Calculated properties

Compound & Functional & Spacing [Å] \\
\hline
film of W(110) on Zr-terminated SrZrO3(101) (orthorhombic perovskite structure) & r2SCAN+rVV10 & 1.75 \\
film of Ni(001) on YF3(111) (β-YF3 structure) & r2SCAN+rVV10 & 1.91 \\
film of Au(111) on AlF3(01−12) (rhombohedral trifluoride structure) & r2SCAN+rVV10 & 2.56 \\
film of Ni(111) on Al2O3(100) (β-gallia structure) & r2SCAN+rVV10 & 2.30 \\
film of Fe(110) on BiOCl(001) (matlockite structure) & r2SCAN+rVV10 & 2.19 \\
Cu(111) on YF3(010) (β-YF3 structure) & r2SCAN+rVV10 & 2.44 \\
NiAl(110) on TiC(110) (rock salt structure) & r2SCAN+rVV10 & 1.62 \\
Tl(0001) on MgTiO3(10−14) (ilmenite structure) & r2SCAN+rVV10 & 2.23 \\
film of Cu(001) on BaSO4(001) (baryte structure) & r2SCAN+rVV10 & 2.13 \\
film of In(101) on KCl(110) (rock salt structure) & r2SCAN+rVV10 & 3.26 \\
film of Pb(111) on NaTaO3(001) (orthorhombic perovskite structure) & r2SCAN+rVV10 & 2.61 \\
Rh(001) on TiO2(110) (rutile structure) & r2SCAN+rVV10 & 1.72 \\